With r²SCAN, we obtain for ZnMn$_{10}$N$_{8}$ (#12) a net magnetic moment of 0.00 μB/atom.

With r²SCAN, we obtain for VMn$_{2}$Al$_{5}$ (#139) a net magnetic moment of 0.58 μB/atom.

Calculations on Ba$_{8}$PtGa$_{2}$ (#12) with r²SCAN yield a net magnetic moment of 0.00 μB/atom.

With r2SCAN+rVV10, we obtain for Li$_{2}$Cu$_{2}$NpTe$_{4}$ (#12) a net magnetic moment of 0.37 μB/atom.

Calculations on MgMnO$_{3}$ (#62) with r2SCAN+U yield a net magnetic moment of 0.00 μB/atom.

Calculations on RbNaNpF$_{6}$ (#163) with r2SCAN+U yield a net magnetic moment of 0.33 μB/atom.

With r²SCAN, we obtain for V$_{2}$Ni$_{9}$Al (#123) a net magnetic moment of 0.00 μB/atom.

Calculations on V6Al2Sn (C2/m) with r²SCAN yield a net magnetic moment of 0.00 μB/atom.

With r2SCAN+rVV10, we obtain for Cs$_{3}$PaPu$_{2}$Te$_{6}$ (#12) a net magnetic moment of 1.00 μB/atom.

With r²SCAN, we obtain for Sc$_{4}$IrPd$_{3}$ (#123) a net magnetic moment of 0.01 μB/atom.

With r2SCAN+rVV10, we obtain for Cs$_{4}$TcSiS$_{6}$ (#1) a net magnetic moment of 0.00 μB/atom.

Calculations on Cs$_{2}$EuCl$_{4}$ (#139) with r2SCAN+rVV10 yield a net magnetic moment of 1.00 μB/atom.